DFT results

LAK on r2SCAN geometries predicts that Si (Fd-3m) doped with 0.463 at.% substitutional Al (2.3×10²⁰ cm⁻³) (neutral dopants on a regular lattice, r2SCAN cell of the dopant-free crystal, SOC off) (remark: not checked against measurements) has a rigid-band EV − EF of the undoped host at the same hole density of 0.117 eV and a DOS at the Fermi level in the rigid-band approximation (undoped host, same hole density) of 3e+21 per eV per cm³.